First-principles data

formula	space group	functional	bulk modulus K [GPa]
Sc6Bi2SbTe3	C2/m	PET-OMat-S (machine-learned potential)	58